Calculated properties

Formula & Space group & System & Method & Density of states within about 0.2 eV of the Fermi level [states/eV per atom] & Energy relative to the unstrained cell [meV/atom] & Mean in-plane stress, positive in tension [GPa] \\
\hline
Al$_{2}$Zr$_{2}$TeSe & P4mm & (110) biaxial strain, ε = +2% & revTPSS & 0.675 & 5.619 & 2.090 \\